Computed values

Calculations on cleavage through a sheet of Pd on Co sites in the (111) plane of CoSi2 (Fm-3m) (fluorite-type structure, 2.05 Pd per nm² or 1 per 4 primitive cells of the plane, neutral cell, cut between atomic planes 1.53 Å apart, with Si outermost on both sides, with Pd on the relaxed surface after cleaving) with DFT-r2SCAN yield an E_vac − EF (of the face with Pd) of 5.1 eV.